First-principles data

According to r2SCAN+rVV10, Ni<sub>3</sub>RuSb<sub>3</sub> [Cmcm] (remark: the magnetic order is undecided) has a magnetization M of 0.09 μB/atom.
According to r²SCAN, MnFeCo [P-3m1] has a cell volume per atom of 12.1 Å^3/atom.